Calculated properties

| Compound | Symmetry | Case | Method | Remark | Result |
|---|---|---|---|---|---|
| amorphous InGaZnO4 (cooled at 3 K/ps) | - | O atom (bonded to 2 In, 1 Ga and 1 Zn; 3.79 Å from the defect) at interstitial H (charge -1; as a hydroxyl; nearest metals Ga at 2.4 Å, In at 2.5 Å, In at 2.8 Å, In at 3.2 Å and Zn at 3.3 Å) | LAK on r²SCAN geometries | such values missed their lab check; a learned potential made the glass; it may ionize in a larger cell; metals trap two of the electrons, and in HSE06 such forms are almost never as stable as charge +1; includes a lasting rearrangement of the glass | quadrupole coupling C_Q of ¹⁷O -3.25 MHz |
| Rh | Fm3̄m | under equibiaxial tensile strain in the (100) plane, relaxed along the normal | DFT-r2SCAN | run without spin, though a magnetic state lies lower at the highest stress | stiffness of the softest long-wavelength acoustic wave (at 4% biaxial strain) 91.9 GPa; stiffness of the softest long-wavelength acoustic wave (at 6% biaxial strain) 62.5 GPa |
| bare Mo(110) | - | surface Mo atom (bonded to H and 10 Mo, and to C of the adsorbate; level with the adsorbate-free surface's top heavy atom) beside reacted SiMe3(NMe2) (split into C4H12NSi (on Mo) and CH3 (on Mo)), coverage 0.89 per nm² | r²SCAN+rVV10 | other products may be lower | bond length Mo-H 2.14 Å; shortest bond length Mo-Mo 2.64 Å; longest bond length Mo-Mo 3.13 Å; bond length Mo-C (to the adsorbate) 2.33 Å |
| amorphous In-Ga-Zn oxide (In:Ga:Zn = 10:1:1) | - | In atom (bonded to 6 O; 3.62 Å from the defect) at interstitial H (charge -1; as a hydroxyl; nearest metals In at 2.6 Å, Ga at 2.7 Å, In at 2.7 Å, In at 3.1 Å and Zn at 3.2 Å) | LAK on r²SCAN geometries | such values missed their lab check, which had only other elements; a learned potential made the glass; metals trap two of the electrons, and in HSE06 such forms are almost never as stable as charge +1; includes a lasting rearrangement of the glass | quadrupole coupling C_Q of ¹¹⁵In -98 MHz |
| (CH₃)₃CNH₂ coadsorbed with acac on Ru(0001) (acac preadsorbed at 2.5 nm⁻²) | - | 1.59 nm² cell, acac: acetylacetonate | RPBE//rev-vdW-DF2 | the same calculation in rev-vdW-DF2 missed its lab check on clean surfaces | adsorption energy (negative if bound) 1.03 eV |
| In-O bond-breaking reaction in wet etching of In silicate (cluster model [In(OH)₃-OSi(OH)₃]⁻) by aqueous HF | - | with 3 extra explicit water molecules and 1 M etchant, route where the new group first attaches to the metal | ωB97M-V/SMD//B3LYP-D4 | this method missed its lab check; the metal has fewer neighbors than in many solids, so may react far more easily than its film; the metal may hold too few waters; ωB97M-V's barriers on metals are below measured ones; forms with a further bridge, which can be much lower, were left out | gas-phase electronic part of the Gibbs energy barrier at 25 °C 62.2 kJ/mol; continuum solvation part of the Gibbs energy barrier at 25 °C -10.5 kJ/mol; zero-point part of the Gibbs energy barrier at 25 °C -13.2 kJ/mol; thermal enthalpy part of the Gibbs energy barrier at 25 °C -2.5 kJ/mol; entropic (-TΔS) part of the Gibbs energy barrier at 25 °C 4.0 kJ/mol |
| W | - | Sn_W center | DFT-PBEsol | this method missed its lab check | relaxation volume 3.4 Å³; slope of the formation energy with tensile biaxial strain in the (110) plane -81 meV/%; slope of the formation energy with tensile strain under uniaxial stress along [100] -31 meV/% |
| reaction MoO2Cl2* + Si* → MoO2Cl* + SiCl* on Si-terminated tetragonal MoSi2(112) precovered with 16.9 Si per nm² | - | in-plane cell area 1.24 nm² | harmonic transition-state theory on optB88-vdW//rev-vdW-DF2 | the same calculation in rev-vdW-DF2 missed its lab check on clean surfaces' barriers; the surface itself rearranges; the layer rearranges into a lower form than its reference; the layer has a lower arrangement that the search missed; the barrier may be too low, as DFT didn't follow the whole path; DFT didn't follow the whole path; may be too fast, as any rise to the separated fragments isn't counted | log10 of the forward rate constant in s⁻¹ (200 °C, per site at unit coverages) 8.9; log10 of the forward rate constant in s⁻¹ (300 °C, per site at unit coverages) 9.4; log10 of the forward rate constant in s⁻¹ (400 °C, per site at unit coverages) 9.7 |
| m-HfO₂ | - | La_Hf–Hᵢ pair, overall spin moment 1 μB when the defect charge is -1, 0 μB when it is -2, metastable arrangement when it is -1 | DFT-HSE06 | one charge is never the lowest (negative U); the host also self-traps holes; such energies were too low in their lab check | vertical emission energy if radiative (hole capture at charge -2) 0.94 eV; vertical photoionization energy (hole release from charge -1) 4.58 eV |
| ScAl₇N₈ | Cm | Tiᵢ center, ordered alloy | r²SCAN with HSE06 band edges | a lower state may be missing; less sure for a partly filled d or f shell; the host's gap may be too narrow | transition level above valence band (+2/+1) 3.74 eV; transition level below conduction band (+2/+1) 1.61 eV; transition level above valence band (+1/0) 4.70 eV; transition level below conduction band (+1/0) 0.65 eV; transition level above valence band (0/-1) 5.10 eV; transition level below conduction band (0/-1) 0.25 eV |
| Al(CH₃)I₂ adsorbed on the (110) facet of Al₃Ta with Al as the terminating layer | - | - | rev-vdW-DF2 | this method missed its lab check | adsorption energy (negative if bound) -2.20 eV; formation energy (against Al(s), CH4(g), HI(g) and H2(g)) -3.49 eV |
| bare Si(100), with buckled dimers (p(2×2)) | - | B atom (bonded to 3 C, and to Si of the surface) of intact adsorbed BMe3, coverage 0.85 per nm² | r²SCAN+rVV10 | at best metastable, as a reacted form is lower | shortest bond length B-C 1.61 Å; longest bond length B-C 1.63 Å; bond length B-Si (to the surface) 2.15 Å; height above the adsorbate-free surface's top heavy atom 1.8 Å |
| WC | P6̄m2 | freestanding 2.41-nm-thick (0001)-oriented thin film, 17-atomic-layer slab, W termination on both surfaces, 300 K, current ∥ [11̄00] | PBEsol + non-self-consistent spin-orbit coupling on rescaled r²SCAN geometries | not checked against measurements | ballistic conductance per width 10.8 G₀/nm; ballistic conductance per cross-sectional area 0.347 ×10¹⁵ S/m²; ratio to the bulk's ballistic conductance per area 1.17; ratio to the bulk's conductivity (at the same constant relaxation time) 1.14 |
| H₂(ads) → 2 H(ads) on mixed-terminated (Al/Ir) IrAl(110) | - | - | rev-vdW-DF2 | this method missed its lab check; it probably has a faster way to split; the saddle is mainly another motion than the bond's breaking | activation barrier from the adsorbed reactant 0.11 eV; energy of the transition state relative to the gas-phase reactant 0.06 eV |
| gas-phase reaction MnCp(CO)2(PEt3) → MnCp(CO)(PEt3) + CO | - | - | ωB97M(2)//PBE0-D3(BJ) | this method missed its lab check; the functionals disagree widely; far from the other functionals | bond dissociation enthalpy at 298 K 320.8 kJ/mol |
| gaseous SnH3 | - | name: tin trihydride | ωB97X-D3(BJ) | - | Sn-H distance (center to ligand) 1.709 Å; smallest H-Sn-H angle 109 degrees; largest H-Sn-H angle 110 degrees |
| a-In-Ga-O (cation ratio In:Ga = 3:1) | - | O atom (bonded to 3 In; 2.88 Å from the defect) at an O vacancy (charge 0; the missing O was bonded to 3 In; nearest metals In at 1.7 Å, In at 2.0 Å, In at 2.1 Å, In at 3.7 Å and In at 3.7 Å) | HSE06 on r²SCAN geometries | such values missed their lab check; a learned potential made the glass; the structure isn't a minimum in HSE06; it may ionize in a larger cell | quadrupole coupling C_Q of ¹⁷O 6.54 MHz |
| NH₂-terminated α-cristobalite SiO₂(101) (4.9 NH₂/nm²) | - | band of the Si-N stretch of NH bonded to Hf and Si (mixed with the motion of the slab's own bonds; bend of NH bonded to Hf and Si; one mode per cell) at the reacting site after the step N-H* + Hf(NEtMe)4 → N-Hf(NEtMe)3* + HNEtMe, in-plane cell area of 1.6 nm² | r²SCAN+rVV10 | such values missed their lab check in r2SCAN+rVV10; one of several forms of this termination; the product may have lower forms | harmonic wavenumber 938 cm-1 |
| Ba on Mo's site in free-standing monolayer 2H-MoS2 | - | - | DFT-HSE06 | the same atoms are lower as another defect; such sites, shapes and spins missed their lab check | net spin moment (charge +1) 1 μB; distance from the Ba atom to its nearest neighbour, S (charge +1) 2.72 Å; Bader charge of the Ba atom (charge +1) 1.33 e; distance from the Ba atom to its nearest neighbour, S (charge 0) 2.72 Å; Bader charge of the Ba atom (charge 0) 1.29 e; distance from the Ba atom to its nearest neighbour, S (charge -1) 2.73 Å |
| the aqueous cleavage of the Si-H bond of SiH(SiH3)2-H (a cluster model of silicon) by OH⁻ | - | 6 further explicit waters, etchant at 1 mol/L, associative path | PBE0-D3(BJ)/SMD//B3LYP-D4 | this method missed its lab check; the change with temperature is unreliable | log10 of the Eyring rate per bond in s⁻¹ (80 °C, 1 mol/L of etchant) 2.1 |
| theta-Al2O3 | C2/m | vacancy of Al next to a vacancy of O, charge +1, spin 1, on the Al site with 4 O at a mean 1.77 Å and the O site with 3 Al at a mean 1.83 Å, about C1 symmetry, nucleus: O with 4 Al at 1.80 to 2.03 Å, 2.63 Å from the atom with the most spin | r²SCAN on HSE06 geometries | in a test radical the isotropic part was over 25% off the all-electron value | isotropic ¹⁷O hyperfine coupling a -4.12 MHz; axial ¹⁷O hyperfine coupling b (A∥ = a + 2b) -3.25 MHz |
| β-Ga₂O₃ | - | Be_Ga center, Ga_tet site, -1 charge state, n_def = 1×10²⁰ cm⁻³, scattering by free carriers not included | HSE06 (partly with r²SCAN force constants) + T-matrix and Boltzmann transport | the same calculation in r2SCAN missed its lab check on dopants that give free carriers; the change in the bonds probably reaches beyond the atoms calculated; the longest shear waves are probably too slow | mean phonon-defect scattering rate from the mass change alone (1 THz) 0.056 ns⁻¹ |
| free-standing (111) slab of polar orthorhombic (Pca21) ZrO₂ with 8 cation layers | - | polar axis: c, in-plane lattice: relaxed, reference area: as cut, adsorbates: none | r²SCAN+rVV10 | not checked against measurements | mean bond length of O bound to 2 cations (at the polarization's negative face) 2.00 Å; mean Bader charge of O bound to 2 cations (at the polarization's negative face) -1.25 e; mean bond length of O bound to 3 cations (at the polarization's negative face) 2.15 Å; mean Bader charge of O bound to 3 cations (at the polarization's negative face) -1.34 e; mean bond length of O bound to 4 cations (at the polarization's negative face) 2.20 Å; mean Bader charge of O bound to 4 cations (at the polarization's negative face) -1.34 e |
| aqueous-phase Si–O bond scission in the SiO₂ model cluster Si(OSiH₃)F₂-OSiH₃ by H2O with the assistance of H₂PO₄⁻ | - | associative attack at 1 molar etchant, with 3 more water molecules included explicitly | B3LYP-D4/C-PCM | this method missed its lab check | Gibbs energy rise at 25 °C (between the two points that set ωB97M-V's barrier) 45.1 kJ/mol |